DFT results

compound & case & method & remark & result \\
\hline
stack of monoclinic ZrO2(001) on amorphous SiO2 & interface number 2 & TASK & one small model of the interface; the same calculation in HSE06 missed its lab check & valence band offset (VBM of monoclinic ZrO2 less that of amorphous SiO2) 0.54 eV; conduction band offset (CBM of amorphous SiO2 less that of monoclinic ZrO2) 3.04 eV \\
an isolated pair of neutral Li and Re atoms & lowest electronic state found, positive if the Re end is positive & scalar-relativistic r2SCAN & - & dipole moment at R = 1.5 Å -2.33 D; dipole moment at R = 1.6 Å -2.45 D; dipole moment at R = 1.8 Å -2.89 D; dipole moment at R = 2 Å -3.15 D; dipole moment at R = 2.2 Å -3.39 D \\
bare NiAl(110) & surface Al atom (bonded to 6 Ni and 4 Al, and to O of the adsorbate; 0.1 Å above the adsorbate-free surface's top heavy atom) beside intact adsorbed NO, coverage 1.08 per nm² & r2SCAN ΔSCF on r2SCAN+rVV10 geometries & its lab check passed, but had no case like this; its calibration, in a metal, may not carry over & Al 2p3/2 XPS peak position on a Fermi-referenced binding-energy scale calibrated with one measured line 73.06 eV \\
gas-phase reaction ZnCl(OtBu) → ZnCl(OH) + Me2C=CH2 & - & CCSD(T)//PBE0-D3(BJ) & not checked against measurements & ΔH_298K for the reaction 66.0 kJ/mol \\
gas-phase reaction Sr(OMe)2 → SrH(OMe) + HCHO & - & r2SCAN-D4//PBE0-D3(BJ) & not checked against measurements & ΔH_298K for the reaction 254.3 kJ/mol \\
monolayer MoS2, after replacing 11.5 S per nm² by Cl & 1.40 nm² cell & rev-vdW-DF2//r2SCAN+rVV10 & - & ΔE$_{vac}$ vs. the unmodified surface (referenced to the potential deep in the slab) -1.16 eV \\
layered hexagonal AlN doped with 4.17 cat% B, held flat & in-plane cell vectors of the wurtzite phase's (0001) plane scaled by +2% biaxial strain, one special quasi-random Al$_{46}$B$_2$N$_{48}$ cell & HSE06 on r2SCAN+rVV10 geometries & not checked against measurements & energy relative to the wz film 291.9 meV per formula unit \\
clean W(110) surface & MoCl5 adsorbed on a full inhibitor layer of butanethiol (bound by BuSH → C4H9* + S* + ½ H2; 2.7 per nm²), supercell area of 1.48 nm² & transition-state theory on r2SCAN+rVV10 & not checked against measurements; the inhibitors move aside, over an unknown barrier; with estimated vibrations & molecular desorption activation energy from the local Arrhenius slope at 400 °C 4.46 eV; log10 of the prefactor of molecular desorption in s⁻¹ at 400 °C 18.7; log10 k$_{des}$ (k$_{des}$ in s⁻¹) for desorption of the intact molecule at 250 °C -24.3; log10 k$_{des}$ (k$_{des}$ in s⁻¹) for desorption of the intact molecule at 400 °C -14.7; log10 k$_{des}$ (k$_{des}$ in s⁻¹) for desorption of the intact molecule at 550 °C -8.7 \\